DFT results

| formula | case | theory | remark | activation energy offset from tantalum self-diffusion by vacancy hopping (migration energy difference minus vacancy binding energy) [eV] |
|---|---|---|---|---|
| Hf at an Ta site in a-Cu50Ta50 | site-averaged | RPBE on r²SCAN geometries | the same calculation in r2SCAN missed its lab check; a learned potential made the glass; only 1 site gave a value; sites were chosen for an easy hop of the host's atom | -1.15 |